DFT results

PBEsol predicts that the (010) surface of Y2CoSi2 in C2/m (8.2 Å film) has a net magnetic moment of 0.0 μB/atom. LDA gives the (001) Cr2 Pt8 V1 surface in No. 71 (film 17.3 angstroms in thickness) a net magnetic moment of 0.5 μB/atom. r2SCAN+rVV10 gives the (101) Fe1 Ge3 V4 surface in No. 140 (film 8.5 angstroms in thickness) (remark: doubtful) a net magnetic moment of 0.3 μB/atom. LDA+U predicts that TbAg2Si2 in I4/mmm has a net magnetic moment of 1.2 μB/atom. PBEsol predicts that the (100) Mo1 O6 Ta1 V1 surface in No. 113 (film 4.8 angstroms in thickness) has a net magnetic moment of 0.0 μB/atom. r2SCAN gives a film with its surfaces parallel to the (010) planes of Ir2 Pt1 (t ≈ 12 Å, outermost Ir atoms replaced with Co) a net magnetic moment of 0.5 μB/atom. HSE06 gives Cr1 Hf1 N4 V1 Zr1 in No. 25 a net magnetic moment of 0.6 μB/atom. r2SCAN predicts that ZrRuCo4 in F-43m has a net magnetic moment of 1.3 μB/atom.